Calculated properties

According to DFT-HSE06, BiVF6 (space group R-3) has a calculated band-gap energy of 3.57 eV. According to MACE-MPA-0 (machine-learned potential), Mg₂YAsO₆ (space group R3) (R3 order with 46% unlike pairs) has a relative energy taking the R3 atomic ordering with 100% unlike-species pairs as zero of -14.14 meV atom⁻¹. According to TASK, Hf₃MoC₄ (space group I4/mmm) has a near-Fermi-level density of states (DOS, window half-width ≈ 0.2 eV) of 0.312 states/eV per atom. At the MGGAC level, AgAuZnSiS4 (space group I-4) shows a calculated band-gap energy of 1.72 eV. According to r²SCANh, C₆N₆O₃ (space group P2₁) (+2.25% biaxial strain in the (001) plane, other dimensions held) has a calculated min. direct gap of 3.773 eV. At the PET-OMat-S (machine-learned potential) level, WTiSiC₃ (space group P3m1) shows an elastic stiffness constant C44 of 28.91 GPa and a polycrystalline Poisson's ratio ν (Hill average) of 0.362. At the rev-vdW-DF2 level, SnC2N2Te2 (space group P-1) shows a volume of 24.1 Å³ per atom. At the MS1 level, TiV2Ta3Ge3 (space group Amm2) (+6.75% shear strain between [001] and [100]) shows a net spin moment of 0.33 Bohr magnetons per atom. At the PET-OMAD-S (machine-learned potential) level, Pd₃Ni₃Ag₂AuSn₆ (space group R3) (+2% biaxial strain in the (10-10) plane, other dimensions held) shows an E_strained − E_unstrained of 10.79 meV atom⁻¹ and an average in-plane stress (σxx + σyy)/2 (tensile > 0) of 4.643 GPa. According to PET-OMat-S (machine-learned potential), RhCo₆Pd (space group P6̄m2) has a bulk modulus B0 of 145 GPa. According to PET-MAD-S 1.6 (machine-learned potential), Ta₃Nb (space group Cmcm) has a bulk modulus B0 of 127 GPa. At the DFT-HSE06 level, K4Ta3NbO12 (space group Im-3m) (+2% biaxial strain in the (111) plane, other dimensions held) shows an average nearest-neighbour interatomic distance of 2.182 Å, a minimum distance from O to its nearest neighbors of 2.018 Å and a distance from O to its farthest first-shell neighbor of 2.022 Å.